Computed values

Compound & System & Functional & Remark & C_Q(²H) [MHz] & Quadrupolar asymmetry \\
\hline
amorphous In-Ga-Zn-O (In:Ga:Zn = 2:3:1) & H atom (neighbours Ga at 1.53 Å (which has 3 O), Ga at 2.10 Å (5 O); nearest O at 2.30 and 2.45 Å) at an O vacancy with one H 3.9 Å away (charge -1; as H on metal; the missing O was bonded to 1 In, 2 Ga and 1 Zn; the metals nearest to the vacant site are Zn at 1.5 Å, Ga at 1.8 Å, Ga at 2.1 Å, Zn at 2.6 Å and In at 3.6 Å) & r2SCAN & such values missed their lab check, which had only other elements; a learned potential made the glass; metals trap two of the electrons, and in HSE06 such forms are almost never as stable as charge +1 & 0.089 & 0.23 \\
a-Ga-Zn-O (cation ratio Ga:Zn = 2:1) & H atom (neighbours Ga at 1.55 Å (which has 3 O); nearest O at 2.68 and 2.72 Å) at interstitial H (charge -1; as H on metal; nearest metals Ga at 1.6 Å, Ga at 3.3 Å, Ga at 3.4 Å, Ga at 3.5 Å and Ga at 3.5 Å) & r2SCAN & such values missed their lab check, which had only other elements; a learned potential made the glass; usually not the lowest form at this charge & 0.076 & 0.01 \\